Simulation summary

Task: estimate the RPBE//rev-vdW-DF2 result for SiHI_ads → SiI_ads + H_ads on silicon-terminated NiSi2(111) (remark: not checked against measurements).
Answer: reaction energy with each species adsorbed separately -0.18 eV

Task: estimate the DFT (r2SCAN) result for an O atom (bonded to 1 Ga and 3 Zn; 2.84 Å from the defect) at an O vacancy (charge 0; the missing O was bonded to 1 In, 2 Ga and 1 Zn; nearest metals Ga at 1.6 Å, Ga at 1.7 Å, Zn at 1.8 Å, In at 2.8 Å and Ga at 3.2 Å) in amorphous phase of In-Ga-Zn-O with 1:3:6 cation stoichiometry (remark: such values missed their lab check; a learned potential made the glass).
Answer: C_Q(¹⁷O) -2.78 MHz and EFG asymmetry parameter η 0.62

Q: What does LAK on r²SCAN geometries give for an O atom (bonded to 3 In and 1 Zn; 3.48 Å from the defect) at interstitial H (charge -1; as H on metal; nearest metals In at 1.8 Å, Ga at 1.8 Å, In at 3.1 Å, Ga at 3.1 Å and In at 3.4 Å) in amorphous phase of In-Ga-Zn-O with 3:1:1 cation stoichiometry (remark: such values missed their lab check; a learned potential made the glass; usually not the lowest form at this charge)?
A: The C_Q(¹⁷O) is -2.15 MHz.

Task: estimate the rev-vdW-DF2 on r²SCAN+rVV10 geometries result for Ru single atom + 2 V_S (adjacent, both top layer) in free-standing 1H-WS2 monolayer (remark: the same calculation in r2SCAN+rVV10 missed its lab check).
Answer: E_ads at the most favorable site, referenced to the isolated atom, positive for binding 5.29 eV, energy at the top of the pass-through barrier, relative to the atom far from the sheet -2.03 eV, energy at the global minimum site vs. adatom on the pristine sheet -2.41 eV and ΔETS for passing through the sheet (ref. adatom on pristine sheet) 0.84 eV

Task: estimate the r²SCAN+rVV10//rev-vdW-DF2 result for SiClN(C(CH3)(NCH3))(CH3)* → Me-amd* + SiCl* on Si-terminated IrSi(011) (b < a < c) (Me-amd: N,N'-dimethylacetamidinate) (remark: the same calculation in rev-vdW-DF2 missed its lab check).
Answer: forward activation barrier from the adsorbed reactant 1.14 eV

Q: What does HSE06-D3(BJ)//r²SCAN+rVV10 give for the etch step (*N)2(*NH)SiF + CHF3(g) → (*N)2SiF2 + *NH(CHF2) (CHF3 breaking the Si-N back bond (to *NH)) on β-Si3N4 (0001) slab with 6.0 surface NH2 and 6.0 surface NH per square nanometer (simulation cell with a 1.50 nm² cross-section parallel to the surface) (remark: not checked against measurements)?
A: The E_ads of the reactant prior to reaction (more negative = stronger binding) is -0.31 eV and the reaction energy from the separated reactants to the product is 2.99 eV.

Q: What does PBEsol on rescaled r²SCAN geometries give for a H interstitial defect (H_{i}) in titanium disilicide (TiSi2) [Fddd] (lowest-energy site, H referenced to gas-phase H2) (remark: not checked against measurements)?
A: The energy of solution ΔE_sol (ZPE not included) is 0.32 eV and the heat of solution with the ZPE correction calculated in r2SCAN is 0.40 eV.

Task: estimate the r²SCAN-D4/SMD//B3LYP-D4 result for the aqueous cleavage of the Si-O bond of Si(OSiH3)2(OH)-OSiH3 (a cluster model of SiO2) by H3PO4 (3 further explicit waters, etchant at 1 mol/L, a second alternative to the lowest path found, associative path) (remark: this method missed its lab check).
Answer: overall free-energy barrier ΔG‡ (25 °C, largest climb from the reactants or any earlier minimum) 84.1 kJ/mol

Q: What does transition-state theory on optB88-vdW//r²SCAN+rVV10 give for the reaction Mo(CO)6 → Mo(CO)5* + CO* at a full inhibitor layer of benzenethiol (bound by PhSH → C6H5* + S* + ½ H2; 2.0 per nm²) on clean tungsten (110) surface (A = 1.48 nm², P = 10 Pa) (remark: not checked against measurements; with estimated vibrations)?
A: The log10(net TOF / s⁻¹) at 150 °C, without competing reactions is -8.5, the log10(net TOF / s⁻¹) at 250 °C, without competing reactions is -7.4 and the log10(net TOF / s⁻¹) at 350 °C, without competing reactions is -6.6.

Q: What does DFT (r2SCAN) give for the fcc Cu(111) / L12 Al3Sc(111) junction (layers listed bottom to top, 16:3 commensurate supercell, up to 0.5% strain, close-packed directions misaligned by 30° between successive crystals) (remark: an idealized interface)?
A: The interface plane spacing, Cu (lower) / Al3Sc (upper) is 2.22 angstrom, the shortest Cu–Al bond across the interface of lower Cu and upper Al3Sc is 2.40 angstrom and the shortest Cu–Sc bond across the interface of lower Cu and upper Al3Sc is 2.58 angstrom.

Q: What does DFT (r2SCAN) give for a-Ga-Zn-O (Ga:Zn = 1:1) containing an H_i defect (structure 7, 162 atoms per cell, EF = EC, μ = ½E(H2)) (remark: a learned potential made the glass; not checked against measurements)?
A: The formation energy at the most stable site in charge state +1 is -0.67 eV, the minimum formation energy across sites in the -1 charge state, excluding non-hydride configurations at -1 is 0.31 eV and the formation energy E_f at the most favorable site for OH with two neighboring trapped electrons at charge -1 is 0.66 eV.

Q: What does PBE0-D3(BJ)//ωB97X-D3(BJ) give for the gas-phase dissociative ionization e⁻ + TeCl(OiPr) → TeCl + OiPr⁺ (rearranged) + 2 e⁻ (remark: not checked against measurements)?
A: The thermodynamic threshold (T = 0 K) is 7.84 eV.

Task: estimate the scalar-relativistic r²SCAN result for an isolated pair of neutral Li and Cd atoms (lowest electronic state found, spin-unrestricted).
Answer: ⟨S**2⟩ at r = 0.8 Å 0.76, ⟨S**2⟩ at r = 0.9 Å 0.76, ⟨S**2⟩ at r = 1 Å 0.76, ⟨S**2⟩ at r = 1.1 Å 0.76, ⟨S**2⟩ at r = 1.2 Å 0.76 and ⟨S**2⟩ at r = 1.3 Å 0.76

Q: What does r²SCAN-D4//ωB97X-D3(BJ) give for the ionizing collision of an electron with a free CBr2I molecule producing CBrI + Br⁺ + 2e (remark: not checked against measurements)?
A: The thermodynamic threshold (T = 0 K) is 14.34 eV.

Task: estimate the RPBE on rescaled PBEsol geometries result for a freestanding 0.42-nm-thick (110)-oriented thin film of platinum (Pt) [Fm-3m] (thickness of 3 atomic planes).
Answer: maximum atomic magnetic moment 0.53 Bohr magnetons, lowest signed atom-resolved magnetic moment (positive along the largest moment) 0.21 Bohr magnetons and sum of local magnetic moments per 3-atom cell 1.27 Bohr magnetons

Q: What does ωB97M-V/SMD//B3LYP-D4 with no outer waters give for [Ni(NH2OH)3(H2O)3]²⁺(aq) (octahedral, triplet, ligand bound by 3 amine N, protonated at O on N ×3; ligand, in any protonation state: hydroxylamine)?
A: The Ni–N(amine) Wiberg bond index is 0.22 and the Ni–O(H2O) WBI is 0.15.

Q: What does BEEF-vdW on rev-vdW-DF2 geometries give for an ordered monolayer of the thiol C10H5F17S (R-SH → RS* + ½ H2, R = 1H,1H,2H,2H-perfluorodecyl) on bare Cu(100) substrate (3.16 molecules/nm², 1 per cell) (remark: not checked against measurements)?
A: The surface work function prior to functionalisation is 4.73 eV.

Task: estimate the B2GP-PLYP-D3(BJ)//ωB97X-D3(BJ) result for the electron-induced heterolytic cleavage TaCl4Br → TaCl4⁺ + Br⁻ in the gas phase (remark: not checked against measurements).
Answer: thermodynamic threshold (T = 0 K) 6.90 eV

Task: estimate the r²SCAN+rVV10 result for the reaction GeH3* + H* → GeH2* + H2(g) (elimination from an adsorbed fragment; the group's H leaves with the other site's H) at neighbouring atoms of two dimers in one row (Ge-GeH3 and Ge-H) on Ge(001)-(2×1):H surface, apart from the reacting sites (cell cross-section 2.56 nm² parallel to the surface).
Answer: ZPE contribution to the reaction energy, taken to the separated products -0.14 eV

Q: What does DFT (PBEsol) give for polar orthorhombic HfO2 (space group Pca2_1) with 3.12% of the cations replaced by Al and 3.12% by Ta (zero external stress, random alloy modelled by one Hf30AlTaO64 SQS) (remark: not checked against measurements)?
A: The isotropic aggregate bulk modulus, (KV + KR)/2 is 212 GPa and the modulus of rigidity (Hill average) is 110 GPa.

Task: estimate the ωB97M-V//ωB97X-D3(BJ) result for the gas-phase dissociative electron attachment e⁻ + InCl2(dmp) → InCl(dmp)⁻ + Cl (dmp: 3-dimethylaminopropyl) (remark: not checked against measurements).
Answer: thermodynamic threshold (T = 0 K) 2.59 eV

Q: What does DFT (PBEsol) give for Sr3Ti2O7 in the Ruddlesden-Popper structure with 1 substitutional Ca on the Sr sublattice per 2-formula-unit cell (stress-free, space group P1, the ideal Ruddlesden-Popper cell's axes a ≤ b) (remark: not checked against measurements; includes local shifts around the defects)?
A: The average polar shift of Ti in the a direction is 0.007 angstrom, the mean Ti polar displacement ⟨ub⟩ is 0.032 angstrom and the average Ti polar off-centering along c is 0.003 angstrom.

Task: estimate the DFT (PBEsol) result for the band of the bend of OH bonded to two Hf (the 2nd highest in wavenumber of 5 such; one mode per cell) at the reacting site after the step O-H* + HfCl4 → O-HfCl3* + HCl on OH-terminated monoclinic HfO2(001) (7.6 bridging OH nm⁻²) (cell covering 1.1 square nanometres) (remark: not checked against measurements; the product may have lower forms; rough, from few k-points).
Answer: in-plane IR intensity per cell (x + y) 200 km/mol

Task: estimate the ωB97M-V//ωB97X-D3(BJ) result for the ionizing collision of an electron with a free CF3CH2CF3 molecule producing CF3CH2CF2 + F⁺ + 2e (parent molecule: 1,1,1,3,3,3-hexafluoropropane).
Answer: thermodynamic threshold (T = 0 K) 22.83 eV